Calculated properties

ZnPdPtSi2 (C2)
functional: GGA-PBEsol
average DOS within approximately ±0.4 eV of the Fermi level: 0.298 states/eV per atom
highest Gamma-point phonon wavenumber of the calculated cell: 419.1 cm-1
ΔE_mix vs. C2/m ZnPt2Si2 and C2/m ZnPd2Si2: -6.158 meV atom⁻¹

KCdSbCl6 (P312)
functional: SevenNet-0+D3(BJ) (machine-learned potential)
E_f: -1.37 eV atom⁻¹